Calculations on a short-circuited Rh(111)/Hf0.5Zr0.5O2(111)/Rh(111) capacitor with the film in the ferroelectric Pca2_1 phase (6 cation planes thick, ordered alloy, fcc Rh strained to fit the film, abrupt single-domain model, polarization counted from cubic fluorite, with 1/2 H added for each outermost cation at its top interface, polarized toward the top interface) with RPBE on r2SCAN+rVV10 geometries (remark: not checked against measurements) yield an electric field across the film thickness (negative when opposing the polarisation) of 0.6 MV/cm.
With r2SCAN+rVV10, we obtain for a wurtzite ZnO(0001) capacitor with shorted MoSi2(110) electrodes (8 cation planes, tetragonal MoSi2 under the strain needed to match the film, sharp single-domain model) (remark: not checked against measurements; the electrode is strained by up to 5.6%; carriers spilled into the film in r2SCAN+rVV10, so barriers and fields reflect a pinned band edge, not the interface) an electric field across the film thickness (negative when opposing the polarisation) of 5.0 MV/cm.
Calculations on a ferroelectric Pca2_1 HfO2(001) film sandwiched between V-terminated VN(111) electrodes under short-circuit conditions (d = 8 cation planes, B1-phase VN strained to be commensurate with the film, one domain, abrupt junctions, P referred to the cubic fluorite parent phase) with LDA on r2SCAN+rVV10 geometries (remark: not checked against measurements) yield an electric field across the film thickness (negative when opposing the polarisation) of 2.8 MV/cm.
With LDA on r2SCAN+rVV10 geometries, we obtain for (001)-oriented o-ZrO2 (Pca2_1) between two shorted LaNiO3(001) electrodes terminated by NiO2 planes (film thickness 8 cation planes, cubic perovskite LaNiO3 matched to the film, single-domain model with abrupt interfaces, polarization counted from cubic fluorite) (remark: not checked against measurements; the electrode is strained by up to 5.7%; an electrode reconstructed; sensitive to spin; carriers spilled into the film in r2SCAN+rVV10, so barriers and fields reflect a pinned band edge, not the interface) an electric field across the film thickness (negative when opposing the polarisation) of 0.2 MV/cm.
With LDA on r2SCAN+rVV10 geometries, we obtain for a shorted FeCAP made of (001)-oriented Pca21 ZrO2 and Mo(110) electrodes (8 cation planes thick, bcc Mo strained to fit the film, abrupt single-domain model, polarization counted from cubic fluorite, with 1/2 N added for each outermost cation at its top interface, polarized away from the top interface) (remark: not checked against measurements) an electric field across the film thickness (negative when opposing the polarisation) of -0.4 MV/cm.
With RPBE on r2SCAN+rVV10 geometries, we obtain for a wurtzite Al0.67Sc0.33N(0001) capacitor with short-circuited Pt(111) electrodes (8-cation-plane film, zigzag-chain ordered alloy, fcc Pt electrodes strained in-plane to match the film, sharp interfaces, single domain, Nb monolayer in place of the interfacial Pt plane of the top electrode, P directed toward the top interface) (remark: not checked against measurements; an electrode reconstructed) an electric field across the film thickness (negative when opposing the polarisation) of -0.8 MV/cm.
Calculations on a wurtzite Al0.67Sc0.33N(0001) capacitor with short-circuited Mo(110) electrodes (8 cation planes thick, ordered alloy with zigzag chains of the rarer cation, bcc Mo strained to fit the film, abrupt single-domain model, with Pt in place of the metal of the electrode's first plane at its top interface, polarized toward the top interface) with PBEsol on r2SCAN+rVV10 geometries (remark: not checked against measurements; an electrode reconstructed) yield an electric field across the film thickness (negative when opposing the polarisation) of 3.1 MV/cm.
With RPBE on r2SCAN+rVV10 geometries, we obtain for a ferroelectric Pca2_1 Hf0.5Zr0.5O2(001) film sandwiched between Ti-terminated TiN(111) electrodes under short-circuit conditions (8 cation planes thick, ordered alloy, rock-salt TiN strained to fit the film, abrupt single-domain model, polarization counted from cubic fluorite, with Zr in place of all the outermost cations at its top interface, polarized toward the top interface) (remark: not checked against measurements) an electric field across the film thickness (negative when opposing the polarisation) of -2.4 MV/cm.